formula	symmetry	system	theory	result
In3AlNP3	Cm	-	GFN1-xTB (tight binding)	lowest q = 0 optical phonon frequency ν_opt (minus sign if imaginary) 42.08 cm⁻¹
ScZrRhCu	F-43m	+1.5% biaxial strain in the (001) plane	PBEsol	lowest q = 0 optical phonon frequency ν_opt (minus sign if imaginary) 81.49 cm⁻¹
TiCu2Al	F-43m	-	PBEsol	lowest q = 0 optical phonon frequency ν_opt (minus sign if imaginary) 171.2 cm⁻¹; e-ph coupling constant 0.386; electronic mean free path ℓ at 300 K 4.191 nm
YRhTe	F-43m	-	PBEsol	lowest q = 0 optical phonon frequency ν_opt (minus sign if imaginary) 146.0 cm⁻¹
Zn₃BeS₃Se	R3m	-	PET-OMat-S+D3(BJ) (machine-learned potential)	lowest q = 0 optical phonon frequency ν_opt (minus sign if imaginary) 82.04 cm⁻¹; lattice thermal conductivity at 300 K, averaged over x, y and z 17.38 W m⁻¹ K⁻¹; in-plane (⊥ c) lattice thermal conductivity at 300 K 16.78 W m⁻¹ K⁻¹; lattice contribution to the c-axis thermal conductivity at 300 K 18.58 W m⁻¹ K⁻¹; mean phonon thermal conductivity κph at 300 K, excluding phonon-isotope scattering 18.39 W m⁻¹ K⁻¹
AuTa	P2₁/m	in the VAu lattice	r2SCAN	lowest q = 0 optical phonon frequency ν_opt (minus sign if imaginary) 69.31 cm⁻¹
Pd₄Ti	I4/m	in the CrPd₄ lattice	HSE06	lowest q = 0 optical phonon frequency ν_opt (minus sign if imaginary) 105.7 cm⁻¹
InGaS3	P21/m	on the lattice of InGaSe3	rVV10	lowest q = 0 optical phonon frequency ν_opt (minus sign if imaginary) 16.79 cm⁻¹